[Boltzmann equation in r²SCAN, with Zn's mass set to 112.4] magnesium zinc oxide Mg5ZnO6 [#12], temperature: 300, mass of: Zn, mass: 112.4: r2SCAN BTE 4ph share of heat-carrying phonon scattering at T = 300 K with mass substitution on one element = 10.3 %, mean free path Λ_50 at which the normalized cumulative κ_lat reaches 0.5 (r²SCAN BTE, one element's mass modified, T = 300 K) = 58.8 nm, lattice thermal conductivity along the a axis at 300 K from the Boltzmann transport equation in r2SCAN with the atomic mass of one element changed = 15.48 W m-1 K-1, κ_l,b (300 K, BTE, r2SCAN, mass substitution on one element) = 15.03 W m-1 K-1, lattice thermal conductivity along the c axis at 300 K (BTE, r2SCAN, one element's mass modified) = 14.94 W m-1 K-1
[Boltzmann equation in r²SCAN+rVV10, with S's mass set to 79] Ge8Se7S [#2], temperature: 300, mass of: S, mass: 79.0: r2SCAN BTE 4ph share of heat-carrying phonon scattering at T = 300 K with mass substitution on one element = 10.0 %, mean free path Λ_50 at which the normalized cumulative κ_lat reaches 0.5 (r²SCAN BTE, one element's mass modified, T = 300 K) = 28.2 nm, lattice thermal conductivity along the a axis at 300 K from the Boltzmann transport equation in r2SCAN with the atomic mass of one element changed = 6.61 W m-1 K-1, κ_l,b (300 K, BTE, r2SCAN, mass substitution on one element) = 6.49 W m-1 K-1, lattice thermal conductivity along the c axis at 300 K (BTE, r2SCAN, one element's mass modified) = 2.11 W m-1 K-1